ZnPdGa2Te5 in P21
functional: r²SCAN+rVV10
D_calc: 5.93 g/cm^3
decomposition energy (negative if stable): 99 meV atom⁻¹
E_coh per atom: 3.09 eV atom⁻¹

nickel(II) tetrachloroaluminate (NiAl2Cl8) in C2/c
functional: r²SCAN+U+rVV10
shear elastic modulus: 8 GPa
modulus of elasticity: 19 GPa